{"formula": "Br(ads) on bare Ru(0001), atomic adsorption", "case": "surface concentration 0.99E14 cm-2", "xc": "r2SCAN+rVV10", "deformation energy of the surface [eV]": 0.04, "interaction energy of the deformed adsorbate and surface [eV]": -4.01, "nonlocal dispersion term of the adsorption energy [eV]": -0.24, "zero-point energy change on adsorption [eV]": 0.02, "highest harmonic wavenumber of the adsorbate [cm-1]": 226}
{"formula": "amorphous InGaZnO4 (a-InGaZnO4)", "case": "O atom (neighbours Ga at 1.85 Å (which has 4 O), Zn at 2.05 Å (4 O), Zn at 2.13 Å (5 O), In at 2.15 Å (5 O); 3.01 Å from the defect) at an O vacancy (charge 0; the missing O was bonded to 1 In, 1 Ga and 1 Zn; nearest metals Ga at 1.8 Å, In at 2.1 Å, Zn at 2.4 Å, Ga at 2.8 Å and Ga at 3.2 Å)", "xc": "r2SCAN with a full core hole", "remark": "such values missed their lab check; a learned potential made the glass; it may ionize in a larger cell", "shift of the onset of the O K-edge absorption (relative to the same atom without the defect) [eV]": -0.04, "shift of the centroid of the O K-edge absorption (relative to the same atom without the defect) [eV]": 0.00}
{"formula": "C (carbon)", "sg": "Fd-3m", "case": "O–O complex (O_C–O_C), ground-state configuration in each charge state", "xc": "DD-r2SCAN", "lowest principal value of the elastic dipole (positive if it expands the crystal) (charge +1, Fermi level at the valence band top) [eV]": -5.7, "middle principal value of the elastic dipole (positive if it expands the crystal) (charge +1, Fermi level at the valence band top) [eV]": 17.3, "highest principal value of the elastic dipole (positive if it expands the crystal) (charge +1, Fermi level at the valence band top) [eV]": 25.6}
{"formula": "short-circuited Pt(111)/wurtzite Al0.67Sc0.33N(0001)/Pt(111) capacitor", "case": "8 cation planes thick, ordered alloy with zigzag chains of the rarer cation, fcc Pt strained to fit the film, abrupt single-domain model, with 1/3 N removed for each outermost cation at its top interface, polarized away from the top interface", "xc": "r2SCAN+rVV10", "remark": "not checked against measurements; includes any change in the interface's reconstruction", "energy change from the stoichiometric interface (relative to N2 at 0 K, uncorrected) [eV per N removed]": 1.30}
{"formula": "interstitial O in amorphous In-Ga oxide (In:Ga = 1:5)", "case": "at a site where it rests at charge 0 as a peroxide ion, with O bonded to Ga at 1.88 Å, In at 2.13 Å, and O bonded to Ga at 1.86 Å", "xc": "DFT (r2SCAN)", "remark": "a learned potential made the glass; not checked against measurements, and a related check on crystals missed; one site in one model; includes a lasting rearrangement of the glass", "transition level above valence band (0/-2) [eV]": 0.86}
{"formula": "pristine RuAl(110) surface", "case": "etch step SF6(g) → F (on 1 Al) + SF5 (on 2 Ru), where the SF5 is held only through its F, with no bond from its S to the surface (SF6 breaking its S-F bond), surface unit cell of 1.00 nm²", "xc": "transition-state theory on RPBE//r2SCAN+rVV10", "remark": "not checked against measurements; its electronic state is in doubt; r2SCAN+rVV10's magnetism here may be an artefact", "log10 of the rate of crossing the barrier in s⁻¹ (from the gas at 1 Torr, per free site, 25 °C)": -3.2, "log10 of the rate of crossing the barrier in s⁻¹ (from the gas at 1 Torr, per free site, 250 °C)": -0.1, "log10 of the rate of crossing the barrier in s⁻¹ (from the gas at 1 Torr, per free site, 600 °C)": 1.8}
{"formula": "tetragonal (P42/nmc) ZrO2 with N on 3.12% of the anion sites and compensating vacancies on 1.56% of the O sites", "case": "clamped to the polar phase's (001) plane at -2% biaxial strain, in its own lowest orientation, Zr32O61N2 cell", "xc": "DFT (r2SCAN)", "remark": "not checked against measurements", "shortest edge of the pseudocubic cell [Å]": 4.973, "middle edge of the pseudocubic cell [Å]": 5.176, "longest edge of the pseudocubic cell [Å]": 5.227}
{"formula": "amorphous In-Ga-Zn oxide (In:Ga:Zn = 1:1:2)", "case": "In atom (neighbours O at 2.12, 2.12, 2.34 and 2.35 Å; H at 2.42 Å; nearest metal Zn at 2.84 Å; 1.94 Å from the defect) with the most spin in its sphere at an O vacancy holding one H (charge 0; as H on metal; the missing O was bonded to 1 In and 3 Zn; nearest metals Zn at 1.7 Å, In at 1.9 Å, Zn at 2.1 Å, Zn at 2.6 Å and Zn at 3.5 Å)", "xc": "LAK on r2SCAN geometries", "remark": "a learned potential made the glass; it may ionize in a larger cell; this form is never the stable one in HSE06", "net s spin on the atom (in its PAW sphere) [electrons]": 0.197, "net p spin on the atom (in its PAW sphere) [electrons]": 0.081, "net d spin on the atom (in its PAW sphere) [electrons]": -0.004}